Simulation summary

## Al$_4$Ga$_2$La (1 0 0) surface (Cmmm, orthorhombic), 8.5 Å thick film
TM results
computed band gap: 0.00 eV